TiW (Cmmm), (010) surface, 13.7 Å film / PET-MAD-S 1.6 (machine-learned potential) / surface energy 2.60 J/m²
hexagonal O3Y2(0001) slab (P-3m1), 5.8 Å thick / CHGNet 0.3.0 (machine-learned potential) / surface energy 0.63 J/m² [experiment: O3Y2 (cubic, Ia-3): mean surface energy = 1.66 J/m² (surface enthalpy)]
B19 IrW(001) slab, 14.6 Å thick / r²SCAN (remark: doubtful: it includes the strain energy of another functional's geometry) / surface energy 2.66 J/m²
anti-PbCl2-type Rb2S(010) slab, 10.1 Å thick / RPBE (remark: doubtful: it includes the strain energy of another functional's geometry) / surface energy 0.15 J/m²